First-principles data

Q: What does PET-OMat-S (machine-learned potential) give for RhCo2CuAl4 in R-3m?
A: The formation energy is -0.6 eV per atom.

Task: estimate the AM05 result for Ru5Ni3 in Im-3m.
Answer: formation energy 0.4 eV per atom

Q: What does RPA@PBEsol give for TiCoCuIr in F-43m (remark: doubtful: it includes the strain energy of another functional's geometry)?
A: The formation energy is -0.2 eV per atom.

Task: estimate the r²SCAN result for Sc2CuGe3 in P-6m2.
Answer: formation energy -0.5 eV per atom

Task: estimate the r²SCAN result for Li2GeTe3 in P1.
Answer: formation energy -0.6 eV per atom

Q: What does DFT-LDA give for La2Ag3Al4Ge in P-4m2 (remark: doubtful: it includes the strain energy of another functional's geometry)?
A: The formation energy is -0.4 eV per atom.

Task: estimate the DFT-LDA result for Ba2SbSnAs in P21/m (remark: doubtful: it includes the strain energy of another functional's geometry).
Answer: formation energy -0.8 eV per atom

Q: What does SevenNet-l3i5 (machine-learned potential) give for Hf4VC2N3 in I4mm?
A: The formation energy is -1.3 eV per atom.